Calculated properties

| Formula | Symmetry | Functional | Bulk modulus in the Reuss approximation at T = 300 K from the r2SCAN meta-GGA [GPa] |
|---|---|---|---|
| AlNi₄Si₃ | R3 | r²SCAN, Reuss's bound at 300 K | 186.7 |